DFT results

We ran PBEsol+DMFT on tetragonal Sc2FeAl4Ge2 (I4/mmm) and found that its largest lasting moment of a d shell in the paramagnet is 0.180 μB, its largest instantaneous moment of a d shell is 1.600 μB and its mass enhancement of the quasiparticles is 1.107. When rhombohedral InBiS2 (R-3m) (+2.4% biaxial strain parallel to (0001)) is calculated with LDA (VWN), the calculated band gap is 0.00 eV. When HMnOI (Cmc21) is calculated with r2SCAN, the mean electron effective mass is 0.34 m_e. When trigonal CdZn5Se4Te2 (P31m) is calculated with LDA, the hole mass (harmonic mean over directions) is 0.213 m_e.